First-principles data

According to r²SCAN, half-Heusler HfIrSb (space group F-43m) has a length of lattice vector a of 6.300 Å, a crystal density of 13.08 g/cc and an average distance from each atom to its closest neighbor of 2.728 Å.
According to r²SCAN, Al8 As1 N2 P4 Sb1 (space group Amm2, no. 38) (uniaxial [001] strain of -1.5%) has a length of lattice vector a of 7.683 Å, a b lattice parameter of 7.506 Å, a unit-cell parameter c of 10.21 Å, a crystal density of 3.182 g/cc, an average distance from each atom to its closest neighbor of 2.162 Å and a shortest P–neighbor distance in the first coordination shell of 2.334 Å.
At the r²SCAN level, N3 Nb2 Ti1 (space group Immm, no. 71) ((100) biaxial strain, ε = +3%) shows a length of lattice vector a of 2.984 Å, a b lattice parameter of 4.478 Å, a unit-cell parameter c of 9.612 Å, a crystal density of 7.128 g/cc, an average distance from each atom to its closest neighbor of 2.166 Å and a shortest Nb–neighbor distance in the first coordination shell of 2.227 Å.
At the r²SCAN level, Bi2 Cs2 Lu2 S1 (space group I4/mmm, no. 139) shows a length of lattice vector a of 5.179 Å, a unit-cell parameter c of 19.84 Å, a crystal density of 6.652 g/cc and an average distance from each atom to its closest neighbor of 3.074 Å.
According to r2SCAN+rVV10, Cr2OTeCl2 (space group Pmmn) (at 1 GPa) has a length of lattice vector a of 3.179 Å, a b lattice parameter of 5.331 Å, a unit-cell parameter c of 13.98 Å, a crystal density of 4.465 g/cc and an average distance from each atom to its closest neighbor of 2.264 Å.
According to PBEsol, Ag1 Ru1 (space group P4/mmm, no. 123) has a length of lattice vector a of 2.618 Å, a unit-cell parameter c of 4.359 Å, a crystal density of 11.61 g/cc, an average distance from each atom to its closest neighbor of 2.618 Å and a smallest separation between any ruthenium atom and another atom of 2.618 Å.
At the r2SCAN+rVV10 level, NbSiSe (space group P4/nmm) shows a length of lattice vector a of 3.428 Å, a unit-cell parameter c of 9.416 Å, a crystal density of 6.001 g/cc and an average distance from each atom to its closest neighbor of 2.589 Å.
At the PBEsol level, Co1 Fe1 Pd2 (space group P3m1, no. 156) shows a length of lattice vector a of 2.680 Å, a unit-cell parameter c of 8.355 Å, a crystal density of 10.47 g/cc and an average distance from each atom to its closest neighbor of 2.493 Å.
According to PBEsol, C1 Cr4 N1 Zn2 (space group P-3m1, no. 164) has a length of lattice vector a of 2.781 Å, a unit-cell parameter c of 12.69 Å, a crystal density of 7.125 g/cc and an average distance from each atom to its closest neighbor of 2.105 Å.
At the HSE06 level, Ba2 Ca1 S4 Sr1 (space group P2/m, no. 10) shows a length of lattice vector a of 7.513 Å, a b lattice parameter of 4.338 Å, a unit-cell parameter c of 7.540 Å, a crystal density of 3.801 g/cc and an average distance from each atom to its closest neighbor of 3.020 Å.
At the r²SCAN level, Cu1 O2 Tl1 (space group P6_3/mmc, no. 194) shows a length of lattice vector a of 3.476 Å, a unit-cell parameter c of 11.72 Å, a crystal density of 8.117 g/cc, an average distance from each atom to its closest neighbor of 1.935 Å, a shortest O–neighbor distance in the first coordination shell of 1.815 Å and a d_max from O to its first coordination shell of 1.815 Å.
According to r²SCAN, F18 Ge1 Sn2 Sr3 (space group R32, no. 155) has a length of lattice vector a of 9.291 Å, a unit-cell parameter c of 15.64 Å, a crystal density of 3.899 g/cc and an average distance from each atom to its closest neighbor of 1.982 Å.
According to PBEsol, As1 In4 N2 Sb1 (space group Pmm2, no. 25) has a length of lattice vector a of 3.836 Å, a b lattice parameter of 8.026 Å, a unit-cell parameter c of 5.794 Å, a crystal density of 6.368 g/cc and an average distance from each atom to its closest neighbor of 2.344 Å.
Experimentally, unstrained Ca2GeO4 (K2NiF4 type, I4/mmm) has a = 3.7, c = 11.88 Å (298 K, X-ray powder diffraction) and a density of 4.42 g/cm³ (298 K, X-ray density, X-ray powder diffraction). At the HSE06 level, K2NiF4-type Ca2GeO4 (space group I4/mmm) (+0.5% uniaxial strain along [110]) shows a length of lattice vector a of 3.742 Å, a unit-cell parameter c of 11.70 Å, a crystal density of 4.393 g/cc, an average distance from each atom to its closest neighbor of 1.987 Å, a shortest Ca–neighbor distance in the first coordination shell of 2.265 Å and a d_max from Ca to its first coordination shell of 2.660 Å.
At the r²SCAN level, Co1 Nb4 Ni1 W2 (space group R-3m, no. 166) ((0001) biaxial strain, ε = +2%) shows a length of lattice vector a of 4.563 Å, a unit-cell parameter c of 21.55 Å, a crystal density of 10.99 g/cc, an average distance from each atom to its closest neighbor of 2.690 Å, a shortest Ni–neighbor distance in the first coordination shell of 2.716 Å and a d_max from Ni to its first coordination shell of 2.786 Å.
At the HSE06 level, Cl4 Cu2 Zn1 (space group I-42m, no. 121) shows a length of lattice vector a of 5.511 Å, a unit-cell parameter c of 10.60 Å, a crystal density of 3.450 g/cc and an average distance from each atom to its closest neighbor of 2.309 Å.